compound & symmetry & case & theory & result \\
\hline
K$_2$BaIrO$_5$ & Immm & at 6 gigapascals & GGA-PBEsol & electronic density of states near the Fermi level (within about 0.2 eV) 0.605 states/eV per atom \\
YTiAu$_6$ & Pmm2 & - & SevenNet-l3i5 (machine-learned potential) & lowest Γ-point phonon frequency excluding acoustic modes (imaginary reported as negative) 36.03 cm⁻¹ \\
Sc2AsTe & R-3m & +2% uniaxial strain along [11-20] & GGA-PBEsol & V/N 22.3 Å^3/atom \\
LN-type ZnSnO$_3$ & - & - & GGA-PBEsol & E$_{form}$ -1.63 eV atom⁻¹ \\